Simulation summary

When ZrPdSb in Pnma is calculated with r²SCAN, the permittivity at 633 nm (ε1) is 7.4 and the permittivity at 633 nm (ε2) is 18.